DFT results

Q: What does WC give for Sr2Ir2GaGe (space group P4mm)?
A: The density of states within about 0.2 eV of the Fermi energy is 0.519 states/eV per atom.

Q: What does GFN1-xTB (tight binding) give for GeC (space group R-3m) (ε_biax = -1.5% in the (0001) plane, all other strains zero)?
A: The theoretical band gap is 1.4 eV.

Task: estimate the HISS result for Ca3Sr3As4P2 (space group P-62m).
Answer: theoretical band gap 0.8 eV

Task: estimate the vdW-DF3-opt1 result for La4CuIn3 intermetallic (space group Pmm2) (+1% uniaxial strain parallel to [010]).
Answer: density of states within about 0.2 eV of the Fermi energy 1.037 states/eV per atom, E_strain 0.192 meV atom⁻¹ and uniaxial stress (tension positive) 0.301 GPa

Q: What does PBEsol give for lithium indium phosphide (LiInP) (space group P-3m1)?
A: The lowest zone-centre optic mode frequency (negative when imaginary) is 56.12 cm-1.

Task: estimate the PET-OMAD-S+D3(BJ) (machine-learned potential) result for As4S5 (space group P21).
Answer: compression modulus 20 GPa

Task: estimate the mBJ result for Na2B2ZrO6 (space group R-3m) (remark: doubtful).
Answer: directional harmonic mean hole mass ⟨1/mh*⟩⁻¹ 2.181 m_e

Task: estimate the SevenNet-l3i5 (machine-learned potential) result for TiSe2 (space group Pnma) (remark: doubtful: it relaxed to a cell whose proportions differ from the given one's by over 8%; without LO-TO splitting).
Answer: highest-frequency Γ mode without LO–TO splitting 251 cm-1

Q: What does HSE06 give for silver cobalt tin sulfide (Ag2CoSnS4) (space group I-42m) (-1.6% (100) biaxial strain)?
A: The lattice parameter c is 11.96 Å, the ρ is 4.748 g/cm³, the mean nearest-neighbour distance is 2.402 Å, the shortest bond length from S to its first coordination sphere is 2.343 Å, the maximum first-shell S–neighbour separation r_max is 2.548 Å and the (100) out-of-plane strain is 2.289 %.

Q: What does mBEEF give for vanadium niobium nitride (V2Nb3N5) (space group P-6m2)?
A: The volume per atom is 10 A^3/atom.

Q: What does r2SCAN give for scandium gallium phosphide (Sc2GaP) (space group Cmcm) (+1% (001) biaxial strain)?
A: The density of states within about 0.2 eV of the Fermi energy is 0.473 states/eV per atom, the E_strain is 1.709 meV atom⁻¹ and the average in-plane stress (tensile positive) is 1.445 GPa.

Q: What does DSH give for ordered Rb0.5K0.5ScS2 (space group P-6m2)?
A: The theoretical band gap is 3.7 eV.

Q: What does PBEsol give for Pb3SeTe2 (space group P-3m1)?
A: The ρ is 8.355 g/cm³, the mean nearest-neighbour distance is 3.141 Å, the cell length a is 4.475 Å, the lattice parameter c is 10.96 Å and the average distance from the Pb site to its first coordination shell is 3.155 Å.

Q: What does r2SCAN give for HfPd3 intermetallic (space group Pm-3m)?
A: The Fermi velocity averaged over the Fermi surface is 3.493 10⁵ m/s.

Q: What does r2SCAN give for Ca2La4CoNi3 (space group Cm) (+1% biaxial strain in the (001) plane)?
A: The volume per atom is 27 A^3/atom.

Task: estimate the PBEsol result for Ga2SbTeSe3 (space group Cm).
Answer: density of states within about 0.4 eV of the Fermi energy 0.338 states/eV per atom and frequency of the highest optical mode at Γ in the computed cell 265.5 cm-1

Q: What does LDA give for lithium silver sulfide (LiAgS) (space group F-43m)?
A: The lowest zone-centre optic mode frequency (negative when imaginary) is 162.9 cm-1.

Task: estimate the PBEsol result for MgScCo4 intermetallic (space group F-43m).
Answer: elastic Debye temperature θD 412.1 K

Q: What does PBEsol give for TiNbWAl9 intermetallic (space group Fmm2) (remark: doubtful)?
A: The intrinsic resistivity at 300 K is 39 μΩ·cm.

Q: What does PBEsol give for Y3AsTe2 (space group P-3m1) (+0.75% biaxial strain in the (0001) plane)?
A: The density of states within about 0.2 eV of the Fermi energy is 0.452 states/eV per atom, the E_strain is 0.916 meV atom⁻¹ and the average in-plane stress (tensile positive) is 0.687 GPa.

Q: What does SG4 give for CsLi5Bi2 (space group P3m1)?
A: The formation energy is -0.4 eV/atom.

Task: estimate the HSE12+SOC result for LaPt4Zn2 intermetallic (space group I4/mmm).
Answer: theoretical band gap 0.0 eV

Task: estimate the r2SCAN result for fluorite-type PtAl2 (space group Fm-3m) (+3.38% shear strain between [001] and [110]) (remark: without LO-TO splitting).
Answer: highest-frequency Γ mode without LO–TO splitting 299 cm-1

Task: estimate the HLE16 result for NaAlAsH (space group P63mc) (at 12 GPa).
Answer: theoretical smallest valence-to-conduction band gap at the same k-point 3.175 eV